DFT results

Hf8 Pd3 Zn1 in P4/mmm was studied in r²SCAN, where its 5d-projected local density of states at the Fermi level per eV per hafnium atom equals 0.56, its 4d-projected local density of states at the Fermi level per eV per palladium atom equals 0.22 and its 3d-projected local density of states at the Fermi level per eV per zinc atom equals 0.010.
Al5 Nb1 Ni4 in P4/mmm was studied in r²SCAN, where its 4d-projected local density of states at the Fermi level per eV per niobium atom equals 0.66, its 3d-projected local density of states at the Fermi level per eV per nickel atom equals 0.41 and its 3p-projected local density of states at the Fermi level per eV per aluminum atom equals 0.19.
Within r²SCAN, Au4 Hf1 Pd2 in C2/m is found to have a 5d-projected local density of states at the Fermi level per eV per hafnium atom of 0.28, a 4d-projected local density of states at the Fermi level per eV per palladium atom of 0.10 and a 5d-projected local density of states at the Fermi level per eV per gold atom of 0.059.
Within r²SCAN, Co13 Ni2 in P-1 is found to have a 3d-projected local density of states at the Fermi level per eV per cobalt atom of 0.78 and a 3d-projected local density of states at the Fermi level per eV per nickel atom of 0.85.
Within r²SCAN, Al6 Hf6 N1 in Fd-3m is found to have a 5d-projected local density of states at the Fermi level per eV per hafnium atom of 0.71, a 3p-projected local density of states at the Fermi level per eV per aluminum atom of 0.19 and a 2p-projected local density of states at the Fermi level per eV per nitrogen atom of 0.039.
Nb3N in Pnma was studied in r²SCAN, where its 4d-projected local density of states at the Fermi level per eV per niobium atom equals 0.35 and its 2p-projected local density of states at the Fermi level per eV per nitrogen atom equals 0.032.
Within r²SCAN, Ti6CN2 in P42/mnm is found to have a 3d-projected local density of states at the Fermi level per eV per titanium atom of 0.65, a 2p-projected local density of states at the Fermi level per eV per carbon atom of 0.051 and a 2p-projected local density of states at the Fermi level per eV per nitrogen atom of 0.042.
Within r²SCAN, Ba5Sr in Cmmm is found to have a 5d-projected local density of states at the Fermi level per eV per barium atom of 0.86 and a 4d-projected local density of states at the Fermi level per eV per strontium atom of 0.59.